Calculated properties

samarium sulfide SmS2 (#57)
functional: r2SCAN+D3(BJ)
density of states within about 0.4 eV of the Fermi level: 0.822 states/eV per atom
spin polarisation near the Fermi level: 59.05 %
largest spin moment on one atom: 4.964 μB

Cr2B (Fddd), +4.5% uniaxial strain along [100], other dimensions held
functional: PBEsol
remark: doubtful: the average over energy may be far from the value at the Fermi level itself, and can even change the other way
density of states within about 0.4 eV of the Fermi level: 0.845 states/eV per atom

intermetallic U4ReOsAl6 (#164)
functional: r²SCAN
density of states within about 0.4 eV of the Fermi level: 0.827 states/eV per atom
spin polarisation near the Fermi level: 59.83 %
largest spin moment on one atom: 2.358 μB

Sn4Ge7C5 (#6)
functional: HSE06
density of states within about 0.4 eV of the Fermi level: 0.201 states/eV per atom

Zr2TiCrS8 (P-3m1), on the lattice of Zr2TiTaS8
functional: r2SCAN+rVV10
density of states within about 0.4 eV of the Fermi level: 0.214 states/eV per atom
spin polarisation near the Fermi level: 58.97 %
largest spin moment on one atom: 2.877 μB

WMo2TaO8 (P2/m)
functional: LDA
density of states within about 0.4 eV of the Fermi level: 0.428 states/eV per atom

Pd5In2 (Cccm)
functional: r2SCAN-L
density of states within about 0.4 eV of the Fermi level: 0.361 states/eV per atom

MnSb4 (Fmmm)
functional: PBEsol+SOC
density of states within about 0.4 eV of the Fermi level: 0.676 states/eV per atom
largest spin moment on one atom: 2.823 μB
largest orbital moment on one atom, in size: 0.068 μB